Simulation summary

With r2SCAN+rVV10, we obtain for P-6m2 InSe(0001) on P-62m CaAgP(10-10) an interface separation energy of 0.601 J/m², a minimum interfacial distance of 2.62 Å and an interface dipole potential step ΔV of 0.432 eV.